Simulation summary

Compound; Space group; System; Method; Result
BaLaHfTaO4N2; Cmc21, orthorhombic; -; r²SCAN+rVV10; energy of formation -2.9 eV/atom
Zr6C2N; C2/m, monoclinic; (131) slab; r2SCAN; surface energy 1.7 J/m2